DFT results

Calculations on Cd₄Te₃Se in P6₃mc with bond-order (force field) yield a cell volume per atom of 32.3 Å³/atom. With PBEsol, we obtain for a (112̄0)-oriented surface of KO₃Br in R3m (14.8 Å thick) a surface formation energy of 0.16 J m-2. In the lab, MoO3 (Pnma) shows an ionisation energy of 9.5 eV. Calculations on a nanosheet of orthorhombic molybdic oxide (2 layers thick) with LDA yield an ionization potential of 8.74 eV. Calculations on a nanosheet of ZrSnS₄ in P2/m (1-layer-thick film) with MACE-MPA-0+D3(BJ) (machine-learned potential) yield an enthalpy of formation of -0.94 eV/atom.